Computed values

1. tetragonal Na2MnZnF6 (space group P4/mmm, no. 123): PBE+U unit-cell edge length a 4.138 Å, c-axis lattice parameter 8.243 Å
2. Cd6S3Se2Te (space group P4/mmm), at 2 GPa: WC (remark: doubtful) N(E) within ~0.4 eV of EF 0.165 states/eV per atom
3. cubic HfMoCo4 (space group F-43m, no. 216): DFT (PBEsol) ΔHf -0.16 eV atom⁻¹
4. GeBi2Te4, two-dimensional crystal: DFT (PBE) average distance from each atom to its closest neighbor 3.048 Å, thickness t measured between outermost atomic centres 11.05 Å, unit-cell edge length a 4.369 Å, average nearest-neighbor distance at the 6-coordinate Bi site 3.179 Å
5. PbSnSSe (space group R3m), +0.8% biaxial strain in the (0001) plane: PET-MAD-S 1.6 (machine-learned potential) mean atomic volume 27.3 A^3/atom
6. ilmenite CdSnO3 (space group R-3): DFT (PBE) (remark: doubtful) directional harmonic mean hole mass ⟨1/mh*⟩⁻¹ 2.661 mₑ
7. trigonal Mo2SSe3 (space group P3m1, no. 156), +3.6% uniaxial strain along [0001]: PET-OMAD-S+D3(BJ) (machine-learned potential) energy difference ΔE with respect to the unstrained lattice 5.388 meV atom⁻¹, uniaxial stress σ (positive in tension) 2.397 GPa
8. cubic Mn3Sb (space group Pm-3m, no. 221): DFT (PBEsol) mass per unit volume 8.962 g cm⁻³, average distance from each atom to its closest neighbor 2.658 Å, unit-cell edge length a 3.759 Å, average nearest-neighbor distance at the 12-coordinate Mn site 2.658 Å
9. HfNbNi2 (space group P4/mmm): DFT (PBE) total density of states (TDOS) at EF 1.141 states/eV per atom, mean magnitude of the group velocity on the Fermi surface 3.121 10⁵ m/s
10. hexagonal LiCl (lithium chloride) (space group P63mc, no. 186), +4.5% shear strain between [0001] and [11-20]: DFT-LDA energy difference ΔE with respect to the unstrained lattice 1.198 meV atom⁻¹, shear stress 0.435 GPa
11. tetragonal Pt2GeSi (space group P4/mmm, no. 123), at 8 GPa: r2SCAN meta-GGA mean atomic volume 14.7 A^3/atom
12. Cs2Li2SiO4 (space group P-1), -1.2% biaxial strain in the (100) plane: DFT (PBE) mean atomic volume 16.4 A^3/atom
13. orthorhombic PrFe6Sn6 (space group Cmcm, no. 63): DFT (PBE) unit-cell edge length a 9.042 Å, unit cell dimension b 18.88 Å, c-axis lattice parameter 5.462 Å
14. trigonal GaB2N2As (space group P3m1, no. 156), at 10 GPa: DFT-LDA mean atomic volume 9.7 A^3/atom
15. Ag2MnV3O8 (space group R3m): HSE06 hybrid DFT (remark: not the ground state) largest local spin magnetic moment μ_spin 4.492 μB
16. monoclinic PtNi3GeSi3 (space group Pm, no. 6), +0.5% biaxial strain in the (001) plane: PET-OMat-S (machine-learned potential) mean atomic volume 13.4 A^3/atom